Simulation summary

| Formula | System | Functional | Remark | Harmonic normal-mode frequency [cm^-1] |
|---|---|---|---|---|
| low-cristobalite SiO2(101) (single-silanol coverage: 4.9 nm⁻²) | band of the Si-O stretch of O bonded to Hf and Si (mixed with the umbrella of SiH3 bonded to O; antisymmetric Hf-O stretch of O bonded to Hf and Si; the lower in wavenumber of 2 such; one mode per cell) at the reacting site after the step Hf-O-H* + SiH3(NiPr2) → Hf-O-SiH3* + HNiPr2 (earlier: HfCl4 binds at O-H and loses Cl as HCl, then H2O replaces the grafted group's Cl with OH, releasing HCl (three times)), in-plane cell area of 1.6 nm² | rev-vdW-DF2 | such values missed their lab check in r2SCAN+rVV10; the product may have lower forms | 1001 |